DFT-r2SCAN run on CsIF6 [R-3m] (remark: doubtful: two programs disagree under PBEsol) finished: median ħω of optical transitions = 8.686 eV
DFT-PBEsol run on Li3N [P6/mmm] finished: median ħω of optical transitions = 3.493 eV, E − E(Pm-3m) = -10.53 meV/atom